compound & space group & system & theory & min. Eg^dir (G0W0, HSE06 start) [eV] & Eg^dir − Eg (HSE06+G0W0) [eV] & experiment \\
\hline
antifluorite SnMg2 & Fm-3m, cubic & start: HSE06 & G0W0 from HSE06 & 2.12 & 1.64 & smallest direct gap = 1.2 eV \\
ScMg4O4N & I4/mmm, tetragonal & start: HSE06 & G0W0 from HSE06 & 2.99 & 0.00 & - \\